DFT results

At the DFT (r2SCAN) level, Ta substituting for Nb (next to 4 Ge, 4 Nb, 4 Ni and 1 Si) in Nb2Ni2GeSi (space group P4mm) (1 in 8) shows a density of states within about 0.4 eV of the Fermi energy of 0.672 states/eV per atom. According to hybrid DFT (HSE06), a (11-20) film of SrAlSiH (about 8 Å thick, with Br for the outermost H) has an electron affinity χ of 3.52 eV. At the DFT (PBEsol) level, the (110) surface of CuNaC$_2$ (space group P4/mmm, no. 123) (d$_{slab}$ = 10.5 Å) shows a surface energy σ of 0.19 J m-2. At the SevenNet-l3i5 (machine-learned potential) level, Zr2AgAl2 (space group P4/mbm) (remark: doubtful: it relaxed to a cell whose proportions differ from the given one's by over 8%) shows a V/N of 19.6 Å³ per atom.